{"formula": "gallium monotelluride", "case": "atomically thin sheet", "xc": "HSE06@PBE", "calculated E_gap [eV]": 2.1}